## interstitial H near the interfaces of the HfO2/SiO2 stack on Si(001), 2.8 Å on the a-SiO2 side of interface 3, the second one between SiO2 and HfO2, +1 state bonded to 1 O, -1 state bonded to 1 Hf
TASK results
remark: one site in one model; shallow levels aren't counted
stable charge with the Fermi level at the VBM of Si: 1 e
stable charge with the Fermi level at the CBM of Si: -1 e

## V_O + S near the HfO2/Si(001) interface, a-HfO2 region, 0.3 Å from interface 1 (top face of Si(001) facing HfO2)
DFT-r2SCAN results
remark: one site in one model; shallow levels aren't counted; includes a wider rearrangement of the stack
stable charge with the Fermi level at the VBM of Si: 2 e
stable charge with the Fermi level at the CBM of Si: 0.00 e